Computed values

According to HSE06, phosphorus on the arsenic site in rock salt indium arsenide in #225 (1 of 16 replaced) has a substitution energy of 0.16 eV.
At the r²SCAN+D3(BJ)-ATM level, tin on the vanadium site in TiVMo₆ in #123 (1 of 4 replaced) shows a substitution energy of 1.31 eV.
According to r²SCAN+SOC, zinc on the aluminum site (site 1 of 2) in Al₄Hf₂ZrC₆ in #166 (1 of 16 replaced) (remark: doubtful: it includes the strain energy of another functional's geometry) has a substitution energy of 2.16 eV.
According to r²SCAN+rVV10, copper on the nickel site in Hf₄NiSi in #124 (1 of 4 replaced) (remark: doubtful: it includes the strain energy of another functional's geometry) has a substitution energy of 0.71 eV.
According to r2SCAN, zinc on the palladium site in TiPdAu₆ in #12 (1 of 4 replaced) has a substitution energy of -0.14 eV.
According to HSE06, iron on the tin site in NbSnS₂Se₂ in #164 (1 of 4 replaced) (remark: doubtful: it includes the strain energy of another functional's geometry) has a substitution energy of 0.58 eV.
According to BEEF-vdW, tantalum on the titanium site in dititanium carbide in #141 (1 of 16 replaced) has a substitution energy of 0.18 eV.
According to HSE06, nitrogen on the oxygen site in double perovskite Ba₂NiOsO₆ (1 of 24 replaced) (remark: doubtful: it includes the strain energy of another functional's geometry) has a substitution energy of 2.02 eV.
At the LDA level, Al substituting for Pt in Sr6RhPt in P-31c (1 in 4) (remark: doubtful: it includes the strain energy of another functional's geometry) shows a substitution energy of 2.40 eV.
At the MACE-MPA-0 (machine-learned potential) level, niobium on the hafnium site in HfTi₄C₂N₃ in #107 (1 of 5 replaced) shows a substitution energy of 1.65 eV.
According to r²SCAN+D3(BJ)-ATM+SOC, bismuth on the antimony site in MgCuSb in #62 (1 of 16 replaced) (remark: doubtful: it includes the strain energy of another functional's geometry) has a substitution energy of 0.69 eV.
According to HSE06+D3(BJ), Se substituting for Ti in 1T-TiS2 in P-3m1 (1 in 9) (remark: doubtful: it includes the strain energy of another functional's geometry) has a substitution energy of 5.64 eV.